Simulation summary

CsCl-type cobalt monoaluminide, neutral H_i center, periodic cell with 32 atoms
functional: PBE
maximum host-atom displacement: 0.108 Å

Si2GeSn [No. 160], (11-20) facet, H-passivated thin film, t = 6.2 Å
functional: PBEsol
ionisation energy: 4.75 eV